Calculated properties

cubic MgO [Fm-3m], complex formed by a Sc substitutional on Mg and a Ti substitutional on Mg (Sc_Mg–Ti_Mg), charge 0, spin 3/2, about C2v symmetry / DD-PBE0 on HSE06 geometries / total magnesium spin population 0.12 electrons / total oxygen spin population 0.44 electrons / total scandium spin population 0.46 electrons / total titanium spin population 1.98 electrons